DFT results

With optB88-vdW//rev-vdW-DF2, we obtain for the reaction Ru(Me-amd)* + H* → Ru* + HMe-amd* on Ru(0001) (HMe-amd: N,N'-dimethylacetamidine, Me-amd: N,N'-dimethylacetamidinate) (remark: the same calculation in rev-vdW-DF2 missed its lab check; the saddle is only one stage's, and another may be higher; DFT didn't follow the whole path) an E_a relative to separately adsorbed reactants of 1.20 eV.
With scalar-relativistic r2SCAN, we obtain for an isolated neutral Ni–Zr atom pair (lowest electronic state found, the interaction energy over the bare nuclei's repulsion) (remark: not checked against measurements) a Coulomb screening function at an internuclear distance of 0.6 Å of 0.0370, a Coulomb screening function at an internuclear distance of 0.7 Å of 0.0233 and a Coulomb screening function at an internuclear distance of 0.8 Å of 0.0148.
With ωB97M-V/SMD//B3LYP-D4, we obtain for cleavage of the Si–C bond in Si(CH3)2(OH)-CH3, a molecular model of low-k organosilicate glass, by the F⁻ ion in water (3 further explicit waters, etchant at 1 mol/L, direct path with no adduct) (remark: this method missed its lab check) a relative electronic energy of the pre-reactive complex (separated reactants set to zero) of -38.2 kJ/mol, an electronic energy of the transition state relative to the separated reactants (Si-F forms, Si-C breaks and H transfer) of 121.7 kJ/mol and an electronic energy of the product complex relative to the isolated reactants of -110.1 kJ/mol.
Calculations on Ti at the coincidence interface of Cu(111) with Ta-terminated trigonal Ta2N(0001) (one solute atom per 0.72 nm², matched at 13:9 surface cells, rotated by 13.9°, Ta2N strained by -1.2% and -1.2%) with DFT-PBEsol (remark: the same calculation in r2SCAN missed its lab check; an idealized interface, with no sites tried inside the Ta2N; the conductor would break within itself first) yield a Rice-Wang change in work of separation per solute atom, solute on the Ta2N fracture surface (negative if embrittling) of 0.57 eV.
With hybrid DFT (HSE06), we obtain for a Mo-on-C substitution (MoC) in 4H-silicon carbide (on the 2b site with 4 Si neighbours at a mean 1.88 Å) a Mo–C nearest-neighbour bond length for charge +3 of 2.16 Å, a Mo displacement from the ideal lattice site, charge state +3 of 1.64 Å, a Mo–Si nearest-neighbour bond length for charge +2 of 2.19 Å, a Mo displacement from the ideal lattice site, charge state +2 of 1.57 Å, a Mo–Si nearest-neighbour bond length for charge +1 of 2.20 Å and a Mo displacement from the ideal lattice site, charge state +1 of 1.24 Å.
Calculations on the reaction SiH2Cl* → SiHCl* + H* (decomposition of an adsorbed fragment; the group's H moves to a surface Si atom that is three or more bonds from its site, and its Si atom bonds to a surface Ge atom that is two bonds from its site) at the two atoms of one dimer (Si-SiH2Cl and Si-Cl) on otherwise clean Si(001)-2×1 with one Ge atom in the nearest like top site not bonded to the site (2.36 nm² cell) with RPBE//r2SCAN+rVV10 (remark: r2SCAN+rVV10 missed its lab check on barriers; a bare dimer is flat rather than buckled in some state; a spin crossing wasn't calculated; a structure isn't fully relaxed) yield an energy barrier of 1.06 eV and a reverse activation energy of 1.03 eV.
With CCSD(T)//ωB97X-D3(BJ), we obtain for gaseous TaCl2(OEt) (name: dichloro(ethoxo)tantalum) (remark: not checked against measurements) a vertical ionization potential of 6.96 eV, an IE_ad of 6.86 eV, an E(neutral) − E(anion) with both at the neutral equilibrium geometry of 0.54 eV, an adiabatic electron affinity (EA_a) of 0.78 eV and a vertical detachment energy of the anion of 1.20 eV.
Calculations on the second transition state in the aqueous cleavage of the Hf-O bond of HfF3-OSi(OH)3 (a cluster model of a silicate of Hf) by F⁻ (3 further explicit waters, etchant at 1 mol/L, a path on which the metal first binds the new group; at this point: 2 H transfers) with B3LYP-D4/C-PCM yield a r(Hf–O_leaving) of 2.224 Å and an imaginary frequency (absolute value) of 599 cm-1.
Calculations on o-ZrO2:Ce (Pca2₁, 12.5% of cations) with the dopants filling successive neighbouring cation planes stacked along [010] (stress-free, Zr28Ce4O64 cell, uniform polarization reversal with oxygen crossing the cation planes, through Pbcm) with HSE06 on r2SCAN+rVV10 geometries yield a computed band gap (at the transition state) of 3.76 eV.
With LAK on r2SCAN geometries, we obtain for an O atom (bonded to 4 In; 3.24 Å from the defect) at an O vacancy holding two H (charge 0; as two H on metals; the missing O was bonded to 2 In, 1 Ga and 1 Zn; nearest metals In at 2.1 Å, In at 2.1 Å, Ga at 2.3 Å, Zn at 2.8 Å and Ga at 3.3 Å) in amorphous phase of In-Ga-Zn-O with 3:1:2 cation stoichiometry (remark: such values missed their lab check; a learned potential made the glass; includes a lasting rearrangement of the glass) a NQCC C_Q for ¹⁷O of 1.15 MHz.
Calculations on the dissociation step *Ir(CH2CHCH2)2 → *Ir(CH2CHCH2) + *CH2CHCH2 on the (110) facet of IrAl terminated by both Al and Ir with harmonic transition-state theory on r2SCAN+rVV10//rev-vdW-DF2 (remark: the same calculation in rev-vdW-DF2 missed its lab check on barriers; a bond is so stretched that an adsorbate may be little more than its pieces; no saddle, and the path may rise further) yield a base-10 logarithm of the forward reaction rate constant in s⁻¹ at 200 °C of 7.7, a base-10 logarithm of the forward reaction rate constant in s⁻¹ at 300 °C of 8.6 and a base-10 logarithm of the forward reaction rate constant in s⁻¹ at 400 °C of 9.2.
Calculations on the reaction HfCp(NMe2)3 → C11H22HfN3* + H* (by C-H scission; HfCp(NMe2)3 = (cyclopentadienyl)tris(dimethylamido)hafnium) at a full inhibitor layer of 1,3-dimethylimidazol-2-ylidene (bound by IMe → C5H7N2* + ½ H2; 3.4 per nm²), less one molecule per cell, on bare Cu(111) slab (1.48 nm² cell, gas at 10 Pa) with transition-state theory on r2SCAN+rVV10 (remark: not checked against measurements; a higher saddle may lie on the way; a product has no bond to the surface, and might desorb; an unconfirmed saddle; assumes that the H is carried off; the inhibitors move aside, over an unknown barrier; with estimated vibrations) yield a log10 of the net rate per site in s⁻¹ at 150 °C, ignoring competing reactions of -9.6, a log10 of the net rate per site in s⁻¹ at 250 °C, ignoring competing reactions of -8.2 and a log10 of the net rate per site in s⁻¹ at 350 °C, ignoring competing reactions of -7.3.
With LAK on r2SCAN geometries, we obtain for an O atom (bonded to 3 Ga and 1 Zn; 2.54 Å from the defect) at interstitial H (charge +1; as a hydroxyl; nearest metals Ga at 2.4 Å, In at 2.6 Å, Ga at 2.8 Å, Ga at 2.9 Å and Zn at 3.0 Å) in amorphous-phase InGaZnO4 (remark: such values missed their lab check; a learned potential made the glass; includes a lasting rearrangement of the glass) a NQCC C_Q for ¹⁷O of -1.73 MHz.
Calculations on a Sc-on-Zr substitution (ScZr) in polar orthorhombic zirconium dioxide with r2SCAN with HSE06 band edges (remark: less sure for a partly filled d or f shell; the host's gap may be too narrow; this method missed its lab check) yield a charge-state transition level (+1/-1) referenced to the VBM of 0.94 eV and a charge-state transition level (+1/-1) under the CBM of 4.56 eV.
With PBE0-D3(BJ)//ωB97X-D3(BJ), we obtain for the gas-phase ion-pair formation e⁻ + Ir(EtCp)(C2H4)2 → Ir(EtCp)(C2H4)⁻ + C2H4⁺ + e⁻ (remark: not checked against measurements) a thermodynamic threshold energy at 0 K of 11.59 eV.
With PBE0-D3(BJ), we obtain for the gas-phase reaction Te(NMe2)2 + H2O → Te(NMe2)(OH) + HNMe2 a magnitude of the imaginary vibrational frequency at the first-order saddle point of 496 cm-1, an O-H distance of the breaking bond at the TS of 1.368 Å, a Te-N distance of the breaking bond at the TS of 2.183 Å, a TS N-H bond distance (bond being made) of 1.150 Å and a TS Te-O bond distance (bond being made) of 2.396 Å.
With B3LYP-D4/C-PCM with 12 explicit outer waters, we obtain for [WF6(H2O)](aq) (capped trigonal prismatic, singlet) (remark: a species often fell apart among outer waters) a mean bond length ⟨W–F⟩ of 1.896 Å, a mean W–O(H2O) bond length of 2.070 Å, a n_HB donated to outer-shell waters of 2 and a number of hydrogen bonds accepted from outer-sphere water molecules of 1.
Calculations on an In atom (bonded to 6 O; 3.80 Å from the defect) at interstitial H (charge +1; as a hydroxyl; nearest metals In at 2.6 Å, In at 2.8 Å, In at 2.9 Å, In at 3.2 Å and In at 3.3 Å) in amorphous-phase In2O3 with DFT (r2SCAN) (remark: not checked against measurements; a learned potential made the glass; without the cell's charged background, about 0.2 eV higher per unit of positive charge; with the core hole its sign may differ) yield an initial-state chemical shift of the In 1s binding energy from its mean in the defect-free film of 0.16 eV and a change in the atom's initial-state In 1s binding energy on introducing the defect of 0.01 eV.
Calculations on the band of the O-H stretch of hydrogen-bonded OH bonded to Si (the higher in wavenumber of 2 such; one mode per cell) at the reacting site before the step O-H* + SiH3(NiPr2) → O-SiH3* + HNiPr2 on a-SiO2 with 4.1 surface OH sites per nm² (1.5 nm² cell) with DFT-PBEsol (remark: not checked against measurements; one small patch, and a learned potential made the glass) yield an absolute IR intensity A per cell (E-field perpendicular to the surface) of 1.6 km/mol.
With PW6B95-D3(BJ)//ωB97X-D3(BJ), we obtain for the gas-phase protolysis Ru(C2H5)Cp(CO)2 + HCl → Ru(C2H5)Cl(CO)2 + CpH (remark: the same calculation in ωB97M-V missed its lab check on transition metals' reaction enthalpies) a reaction enthalpy ΔH_r (298 K) of 96.8 kJ/mol.
With r2SCAN+rVV10//rev-vdW-DF2, we obtain for surface-bound SiCl on the mixed Ru/Si-terminated (110) plane of RuSi with the CsCl crystal structure (0.97 nm² cell) (remark: not checked against measurements) an adsorbate formation energy, averaged over all adsorbates at 9.3/nm², with respect to SiH4(g), HCl(g) and H2(g) of -1.23 eV and an adsorbate formation energy, averaged over all adsorbates at 10.3/nm², with respect to SiH4(g), HCl(g) and H2(g) of -1.06 eV.
Calculations on the Fe⁺ + O2CH⁻ ion-pair channel in electron collisions with gas-phase Fe(O2CH) with r2SCAN-D4//ωB97X-D3(BJ) (remark: not checked against measurements; a ground state's spin is unsure) yield a thermodynamic threshold energy at 0 K of 8.35 eV.
With RPBE//rev-vdW-DF2, we obtain for the elementary step MoO(OH)I2* + H* → MoOI2* + H2O* on Mo(321) (remark: a bond is so stretched that an adsorbate may be little more than its pieces; the path may rise further; the barrier may be far too high, as the path may not begin at the reactant's lowest pose; only an estimate, as no saddle converged) an E_a relative to separately adsorbed reactants of 2.11 eV.
Calculations on Ti-site-substituted SrTiO3 in the perovskite structure (1 Zr per 4 f.u.) ((110) film at 0% biaxial strain, space group P1, pseudocubic axes a ≤ b, single domain at 0 K and fixed strain) with DFT (LDA) (remark: the same calculation in r2SCAN+rVV10 missed its lab check; for one orientation of the dopants; seems to include a switch that may be irreversible; the cell is polar, so this may be a frozen ferroelectric's response; omits the quantum motion that keeps real SrTiO3 non-polar) yield an effective dielectric constant perpendicular to the film plane over a ±1 MV/cm field range of 218, a field-induced polarization perpendicular to the film at 1 MV/cm, for the stiffer field polarity of 7.79 μC/cm2 and a stored energy density at an out-of-plane field of 1 MV/cm in the stiffer direction of 3.45 J/cm³.
Calculations on Al-substituted polar orthorhombic HfO2 with Al on 6.25% of cation sites and 1.56% of the O sites vacant to compensate it ((111) film at +1% biaxial strain, one quasi-random Hf30Al2O63 cell) with r2SCAN+rVV10 yield a crystal volume per cation-sublattice site of 33.15 Å³, a ⟨δ_polar⟩ of the anions from fluorite sites of 0.234 Å and a half the trace of the in-plane stress tensor (tensile positive) of 2.7 GPa.
Calculations on the reaction 13/4 [AlCl3]2(g) + TiI4(g) + 13/2 H2(g) → Al3Ti(s) + 13/4 AlCl2I(g) + 1/4 AlI3(g) + 13 HCl(g) with rev-vdW-DF2 (remark: this method missed its lab check, putting depositions too far uphill) yield an electronic contribution to the reaction energy of 16.40 eV, a ΔG_rxn (200 °C, each gas at 1 bar) of 11.96 eV, a ΔG_rxn (300 °C, each gas at 1 bar) of 11.07 eV and a ΔG_rxn (400 °C, each gas at 1 bar) of 10.19 eV.
With r2SCAN+rVV10 with HSE06 band edges, we obtain for a Mg-on-Sb substitution (MgSb) in rhombohedral antimony(III) telluride (in the growth that favours it most, with chemical potentials relative to the elements of -1.96 eV for Mg and -0.19 eV for Sb) (remark: an unsure finite-size correction; not checked against measurements) a defect formation energy of the -1 charge state for E_F at the valence band edge of 0.14 eV and a defect formation energy with E_F halfway between the VBM and CBM of -0.07 eV.
With r2SCAN on HSE06 geometries, we obtain for Ge on Al's site next to a vacancy of Al in alpha-Al2O3 in R-3c (charge 0, spin 1, about C1 symmetry, nucleus: O with 3 Al at 1.77 to 1.85 Å, 3.11 Å from the atom with the most spin) (remark: the ground state is unsure) a ¹⁷O quadrupole coupling constant of -0.97 MHz and a spin-up minus spin-down electron count in the atom's Voronoi cell of 0.127 electrons.
With r2SCAN+rVV10, we obtain for N2 adsorbed on TiN(111) with a full monolayer of O at the next N lattice sites and 1/3 ML H bonded to the O (coverage 1.08 per nm², intact) (remark: not checked against measurements; an idealized termination) an adsorption energy, defined as E(adsorbate/surface) − E(surface) − E(free adsorbate) of -0.19 eV.
With DFT (r2SCAN), we obtain for germanium segregated at the Mo(001)∥TiN(001) coincidence interface (one solute atom per 0.79 nm², matched at 8:9 surface cells, rotated by 45°, TiN strained by -0.7% and -0.7%) (remark: not checked against measurements; an idealized interface, with no sites tried inside the TiN) a fracture-surface segregation energy of a solute in Mo, from a bulk substitutional site to the Mo fracture surface, negative if bound of -2.55 eV.
Calculations on an isolated pair of neutral N and Zn atoms (lowest electronic state found) with scalar-relativistic r2SCAN yield an ε_HOMO(R = 0.125 Å) of -3.82 eV, an ε_HOMO(R = 0.15 Å) of -5.12 eV, an ε_HOMO(R = 0.2 Å) of -4.85 eV, an ε_HOMO(R = 0.25 Å) of -4.20 eV, an ε_HOMO(R = 0.3 Å) of -3.76 eV and an ε_HOMO(R = 0.35 Å) of -4.06 eV.
With harmonic transition-state theory on RPBE//rev-vdW-DF2, we obtain for the reaction CH3CO* → CH3* + CO* on Ir(211) a base-10 logarithm of the forward reaction rate constant in s⁻¹ at 200 °C of 4.0, a base-10 logarithm of the forward reaction rate constant in s⁻¹ at 300 °C of 5.7, a base-10 logarithm of the forward reaction rate constant in s⁻¹ at 400 °C of 6.8 and a common logarithm of the rate constant of the back reaction in s⁻¹ per site, at 300 °C and unit coverages of -3.2.